Crystal	Symmetry	Case	Theory	Remark	Result
PtCoO2	R-3m	Mg substituting for Pt, 1 in 7	r²SCAN	-	substitution energy -2.66 eV
Ge2Si	P31m	Va_Ge (q = 0) center (next to 4 Ge), 36-site supercell	B3PW91	doubtful	total spin magnetic moment of the cell 0.000 μB
Nb2Mo2S5Se3	P1	-	r2SCAN+D3(BJ)	-	unit-cell parameter a 3.308 Å; unit-cell edge length b 5.724 Å; cell parameter along the c axis 12.89 Å
Mg3Zn8Sn	P3m1	Va_Zn (q = 0) center (site 3 of 4), 36-atom supercell, referenced to the pure elements	HSE06	doubtful: it includes the strain energy of another functional's geometry	formation enthalpy 0.48 eV
Ti5In4Al	P4/mmm	-	PET-OMAD-S (machine-learned potential)	-	volume 17.9 A^3/atom
SrZn2Al5	Immm	(010) slab, 14.6 Å thick film	vdW-DF3-opt2	-	density of electronic states g(E) within roughly 0.2 eV on either side of the Fermi level 0.370 states/eV per atom
Zn8Te3Se5	Cm	-	LDA	-	average electron effective mass 0.16 m₀
Pb5SSe4	P-1	-	GFN1-xTB (tight binding)	-	volume 25.4 A^3/atom